Calculated properties

We ran ωB97M-V//r²SCAN+rVV10 on the reaction O-H* + HfCp(NMe2)3 → O-Hf(C5H5)(NMe2)2* + HNMe2 (HfCp(NMe2)3 = (cyclopentadienyl)tris(dimethylamido)hafnium) at a full inhibitor layer of trimethoxy(phenyl)silane (bound by SiPh(OMe)3 + H* → SiC8H11O2* + CH4O; 2.5 per nm²) on amorphous HfO₂ surface with an OH density of 6.7 nm⁻² (1.19 nm² of surface per supercell) (remark: not checked against measurements; a structure isn't fully relaxed; from a constrained structure, not a true saddle; one patch of a glass that a learned potential made) and found that its apparent barrier (transition state vs. separated reactants) is 4.81 eV, its activation barrier relative to the adsorbed state is 5.72 eV and its transition-state destabilization by the inhibitor (positive if raised), inhibited minus uninhibited surface at their respective best sites is 6.62 eV. We ran optB88-vdW//r²SCAN+rVV10 on the reaction Mo(cht)(CO)3 → Mo(cht)(CO)2* + CO* (Mo(cht)(CO)3 = tricarbonyl(cycloheptatriene)molybdenum) at a full inhibitor layer of pyridine (bound by pyridine → C5H4N* + ½ H2; 4.5 per nm²) on bare TiN(100) (1.78 nm² cell) (remark: not checked against measurements; from a constrained structure, not a true saddle) and found that its apparent barrier (transition state vs. separated reactants) is 6.05 eV and its transition-state destabilization by the inhibitor (positive if raised), inhibited minus uninhibited surface at their respective best sites is 6.90 eV. When the reaction Ru(EtCp)2 → C14H17Ru* + H* (by C-H scission; Ru(EtCp)2 = bis(ethylcyclopentadienyl)ruthenium) on clean Cu(110) (1.08 nm² of surface per supercell) is calculated with optB88-vdW//r²SCAN+rVV10 (remark: r2SCAN+rVV10 missed its lab check on barriers), the apparent barrier (transition state vs. separated reactants) is -0.08 eV. We ran r²SCAN+rVV10 on the reaction Hf(NMe2)4 → Hf(NMe2)3* + NMe2* (Hf(NMe2)4 = tetrakis(dimethylamido)hafnium) at a full inhibitor layer of 1-hexene (bound by BuCHCH2 → C6H11* + ½ H2; 4.4 per nm²) on bare Ru(0001) (1.57 nm² cell) (remark: not checked against measurements; from a constrained structure, not a true saddle) and found that its apparent barrier (transition state vs. separated reactants) is 3.83 eV, its activation barrier relative to the adsorbed state is 4.56 eV and its transition-state destabilization by the inhibitor (positive if raised), inhibited minus uninhibited surface at their respective best sites is 7.02 eV. We ran ωB97M-V//r²SCAN+rVV10 on the reaction O-[C3H9Si]* + TiI4 → O-TiI3* + [C3H9Si]I at a full inhibitor layer of (dimethylamino)trimethylsilane (bound by SiMe3(NMe2) + H* → SiC3H9* + C2H7N; 2.8 per nm²), less one molecule per cell, on amorphous SiO₂ surface with an OH density of 4.1 nm⁻² (1.45 nm² of surface per supercell) (remark: not checked against measurements; one patch of a glass that a learned potential made; the slab has a lower form) and found that its apparent barrier (transition state vs. separated reactants) is 1.24 eV, its activation barrier relative to the adsorbed state is 1.90 eV, its energy change of reaction from isolated reactants to adsorbed products is -0.38 eV and its reaction energy from the separated reactants to the separated products is -0.21 eV. We ran rev-vdW-DF2//r²SCAN+rVV10 on the reaction WF6 → WF5* + F* at a full inhibitor layer of butanethiol (bound by BuSH → C4H9S* + ½ H2; 6.1 per nm²) on clean W(110) (1.48 nm² of surface per supercell) (remark: not checked against measurements; its electronic state is in doubt; the inhibitors move aside, over an unknown barrier; the top may be a constrained point on the way into the layer) and found that its apparent barrier (transition state vs. separated reactants) is 2.53 eV and its transition-state destabilization by the inhibitor (positive if raised), inhibited minus uninhibited surface at their respective best sites is 4.10 eV.